{"compound": "MgAs2", "system": "thin (001)-oriented layer, approximately 8 Å thick, with Sb on the outermost As sites", "method": "HSE06", "calculated minimum direct band gap [eV]": 1.663}
{"compound": "ordered Mg0.2Zn0.8Se0.8Te0.2(010) slab", "space_group": "No. 44", "system": "8.2-Å-thick slab", "method": "HSE12", "calculated minimum direct band gap [eV]": 2.909}
{"compound": "CdGaNO", "space_group": "No. 29", "method": "LDA", "calculated minimum direct band gap [eV]": 0.512}
{"compound": "ordered GaSe0.5S0.5", "space_group": "No. 10", "method": "evGW0@r²SCAN", "calculated minimum direct band gap [eV]": 2.550}
{"compound": "K2AgCoH6(11-20) slab", "space_group": "No. 164", "system": "8.4-Å-thick slab", "method": "HSE06", "calculated minimum direct band gap [eV]": 2.995}
{"compound": "strontium trisulfide (SrS3)", "system": "thin (100)-oriented layer, approximately 13 Å thick, with Se on the outermost S sites", "method": "HSE06", "calculated minimum direct band gap [eV]": 2.322}
{"compound": "Cu2SiSSe2", "space_group": "No. 36", "method": "GW (G0W0@r²SCAN)", "calculated minimum direct band gap [eV]": 1.790}
{"compound": "BaSrSi(100) slab", "space_group": "No. 62", "system": "4.2-Å-thick slab", "method": "SG4", "calculated minimum direct band gap [eV]": 0.285}